Computed values

Compound	Space group	Method	Remark	Theoretical band gap [eV]
Ca$_5$Zn$_2$	C2/c	r2SCAN	-	0.00
Ta$_2$Nb$_2$Tc	I4/mmm	r2SCAN	-	0.00
Ag4CuCl8	C2/m	HSE06	-	0.00
Rb$_2$PmDySe$_4$	P2/m	HSE06	4f levels left out	2.65
ZnGaCr$_4$S$_8$	F-43m	HSE06	-	0.00
Ta$_2$Cr$_3$Fe	R-3m	r2SCAN	-	0.00
KGdBeF6	P21/m	HSE06	-	9.59
Sr$_2$Zn$_2$Al	Immm	r2SCAN	-	0.00
NaCeAgSe$_3$	P2$_1$/m	r2SCAN+rVV10	-	0.32
Mg$_6$HfO$_8$	Fm-3m	HSE06	-	6.19
Sr$_2$FeCrO$_6$	P1	HSE06	-	1.54
CaEu$_2$(BO$_3$)$_2$	C2/m	HSE06	-	2.15
Zr$_3$Pd$_4$Bi$_2$Sb$_2$	I-42m	HSE06	-	0.86
SrYIO6	P-31c	HSE06	-	4.59
OsClF$_3$	P-1	HSE06	-	2.31
ZrCuAu$_2$Zn$_2$	P-3m1	r2SCAN	-	0.00
FeZr$_4$Se$_8$	C2/m	r2SCAN	-	0.00
RbKN₂O₆	#15	HSE06	-	5.15
Sc4PS3	Pm-3m	r2SCAN	-	0.00
Cs$_3$LiBr$_4$	Pnma	r2SCAN+rVV10	-	4.85
BaAg$_2$Sn$_3$	P6/mmm	r2SCAN	-	0.00
RaHfTeO$_6$	P-31c	HSE06	-	4.44
BaAsN	P-6m2	HSE06	-	0.41
BaSCl	Immm	HSE06	-	3.43